DFT-HSE06 gives Mg2Si2GeO8 (C2) a calculated VBM–CBM gap of 6.3 eV.

DFT-r2SCAN gives CoAu2CuSn2 (Immm) (uniaxially strained by +1.5% along [100]) (remark: not the ground state; doubtful; without LO-TO splitting) a top zone-centre optical mode of 185 cm-1.